According to SOGGA, Ba4Zn3CdSn4 (space group Imm2) (remark: doubtful: it includes the strain energy of another functional's geometry) has an energy of mixing from BaZnSn and BaCdSn in the P63/mmc structure of 5.550 meV/atom.